Crystal	Space group	Functional	Result
MnGeI4	C2/m	r2SCAN+U+rVV10	size of the spin moment per manganese atom with spin-orbit interaction included 4.63 μB
LaNiC	P-1	r2SCAN	mean ε2 over 800–2500 nm (interband only, no Drude term) 13
TlIn2GaCl6	R3	r2SCAN+rVV10	E(VB) − E(VB−1) 0.92 eV
Hf3Pd2Al7	R-3m	r2SCAN	Hf 5d partial density of states at the Fermi level per eV per Hf atom 0.63; Pd 4d partial density of states at the Fermi level per eV per Pd atom 0.086; Al 3p partial density of states at the Fermi level per eV per Al atom 0.11